Calculated properties

AlCuCoTa (Pmm2, No. 25)
functional: SCAN
electronic density of states near the Fermi level (within about 0.2 eV): 0.577 states/eV per atom
mean Fermi speed: 3.666 10⁵ m/s

AuLi (P2/m, No. 10)
functional: SCAN
electronic density of states near the Fermi level (within about 0.2 eV): 0.258 states/eV per atom

Pb4Pt (P4/nbm, No. 125), -2.25% (100) biaxial strain, out-of-plane dimension fixed
functional: GGA-PBEsol
electronic density of states near the Fermi level (within about 0.2 eV): 0.475 states/eV per atom
ΔE vs. the undeformed cell: 11.65 meV atom⁻¹
mean biaxial stress (tension positive): -3.281 GPa

rock-salt YSb (Fm-3m)
functional: GGA-PBEsol
electronic density of states near the Fermi level (within about 0.2 eV): 0.149 states/eV per atom
mean Fermi speed: 7.388 10⁵ m/s

Ni3CoGeSi3 (Pm, No. 6), biaxially strained by +3% in the (010) plane
functional: r²SCAN
electronic density of states near the Fermi level (within about 0.2 eV): 0.297 states/eV per atom
ΔE vs. the undeformed cell: 7.039 meV atom⁻¹
mean biaxial stress (tension positive): 3.225 GPa

hcp Zn, uniaxial strain ε = +2% along [0001]
functional: LDA
electronic density of states near the Fermi level (within about 0.2 eV): 0.193 states/eV per atom

Au3La (P4/mmm)
functional: PBE+D3(BJ)
electronic density of states near the Fermi level (within about 0.2 eV): 0.451 states/eV per atom
mean Fermi speed: 6.444 10⁵ m/s

Ga2Ni2Sn (P4/mbm), on the lattice of Hf2Ni2Sn
functional: GGA-PBE
electronic density of states near the Fermi level (within about 0.2 eV): 0.706 states/eV per atom

FeVN2Br2 (P-6m2)
functional: GGA-PBEsol
electronic density of states near the Fermi level (within about 0.2 eV): 0.374 states/eV per atom
near-E_F spin polarization: 56.55 %
maximum site-projected spin moment: 3.319 μ_B

Ti3Nb2N5 (R-3m), -3.6% biaxial strain in the (10-10) plane
functional: GGA-PBE
electronic density of states near the Fermi level (within about 0.2 eV): 0.416 states/eV per atom
ΔE vs. the undeformed cell: 47.64 meV atom⁻¹
mean biaxial stress (tension positive): -21.25 GPa

hcp Cu (P63/mmc)
functional: r²SCAN
electronic density of states near the Fermi level (within about 0.2 eV): 0.310 states/eV per atom
mean Fermi speed: 10.40 10⁵ m/s

W2NbTaC2N2 (Pmm2, No. 25), +4.5% (001) biaxial strain, out-of-plane dimension fixed
functional: GGA-PBE
electronic density of states near the Fermi level (within about 0.2 eV): 0.085 states/eV per atom